Task: estimate the PBE result for AgAuCu2In8 in P422 (remark: doubtful: it includes the strain energy of another functional's geometry).
Answer: mixing energy relative to AgCuIn4 and AuCuIn4 in the I422 structure -1.165 meV/atom